Task: estimate the r²SCAN+rVV10 result for a short-circuited Pt(001)/PbZr$_{0.5}$Ti$_{0.5}$O$_3$(001)/Pt(001) capacitor with a tetragonal P4mm film (16 cation planes thick, ending in (Zr,Ti)O2 below and PbO above, ordered alloy, fcc Pt strained to fit the film, abrupt single-domain model, polarized away from the top interface, planes counted from the interface that the polarization points away from) (remark: not checked against measurements).
Answer: Fermi-level density of states of cation layer 7 2e-05 per eV per cation, Fermi-level density of states of cation layer 8 3.4e-06 per eV per cation, Fermi-level density of states of cation layer 9 2.5e-06 per eV per cation, Fermi-level density of states of cation layer 10 1.1e-05 per eV per cation, Fermi-level density of states of cation layer 11 1.6e-05 per eV per cation and Fermi-level density of states of cation layer 12 0.00020 per eV per cation

Task: estimate the rev-vdW-DF2//r²SCAN+rVV10 result for the reaction OH* + N2H4 → NHNH2* + H2O (surface group's replacement) on hydroxylated rutile SnO$_2$(110) (4.7 terminal OH nm⁻², 4.7 bridging OH nm⁻²) (1.29 nm² surface cell) (remark: not checked against measurements; other bonds change too; sensitive to the slab's thickness).
Answer: reaction energy from separated reactants to separated products -0.28 eV and product desorption energy 0.02 eV

Task: estimate the rev-vdW-DF2 result for Al(Me-amd)(C2H5)2 adsorbed on Al/Cu-terminated η2-CuAl(001) (axes b < c < a) (Me-amd: N,N'-dimethylacetamidinate) (remark: this method missed its lab check on binding energies).
Answer: harmonic free energy of adsorption at 10 Pa and 200 °C -0.13 eV, harmonic free energy of adsorption at 10 Pa and 300 °C 0.24 eV and harmonic free energy of adsorption at 10 Pa and 400 °C 0.60 eV

Q: What does DFT (r2SCAN) give for Re on Si's site in Si2CN4 (Aea2) (remark: this charge state isn't settled)?
A: The nearest-neighbour Re–N distance, charge state -1 is 1.93 angstrom and the off-center displacement of Re (charge state -1) is 0.44 angstrom.

Q: What does DFT (r2SCAN) give for an In atom (bonded to 5 O; to 6 O without the defect; 2.81 Å from the defect) at an O vacancy (charge +2; the missing O was bonded to 2 In and 2 Zn; nearest metals Zn at 2.1 Å, Zn at 2.2 Å, In at 2.3 Å, In at 2.8 Å and In at 3.3 Å) in In-Zn-O in the amorphous phase (In:Zn at. ratio 1:1) (remark: such values missed their lab check, which had only other elements; a learned potential made the glass)?
A: The quadrupole coupling constant C_Q of ¹¹⁵In is 189 MHz and the quadrupolar asymmetry parameter η$_Q$ is 0.41.

Task: estimate the PBEsol at r²SCAN's lattice result for N on P's site next to a vacancy of Ga in zinc-blende GaP (F-43m) (charge -3, C3v symmetry, local vibrational mode: the 2nd highest of 2, in a phonon gap) (remark: its lab check passed, but had no case like this).
Answer: vibrational wavenumber in the harmonic approximation using a cell with 64 sites and a single k point 292 cm-1

Q: What does ωB97X-D3(BJ) give for the reactant complex of the gas-phase ligand exchange GaHF2 + AlH3 → GaH2F + AlH2F (singlet)?
A: The entropy relative to the separated reactants at 298 K and 1 bar is -146.9 J/(mol K), the bond length d_Ga–Al of the additional bond between the two reacting species is 2.54 angstrom, the MBO(Ga–Al) for the additional bond between reactants 1 and 2 is 0.36, the bond length d_H–Al of the additional bond between the two reacting species is 1.78 angstrom, the MBO(H–Al) for the additional bond between reactants 1 and 2 is 0.46 and the Hirshfeld partial charge summed over the first reactant's atoms is -0.09 e.

Task: estimate the ωB97M-V//ωB97X-D3(BJ) result for the gas-phase reaction MoOCl$_4$ + CH$_3$SH → MoO(CH$_3$S)Cl$_3$ + HCl.
Answer: quantum tunnelling correction factor at 100 °C from the Eckart model for the highest transition state 1.4, quantum tunnelling correction factor at 200 °C from the Eckart model for the highest transition state 1.2, quantum tunnelling correction factor at 300 °C from the Eckart model for the highest transition state 1.2 and quantum tunnelling correction factor at 400 °C from the Eckart model for the highest transition state 1.1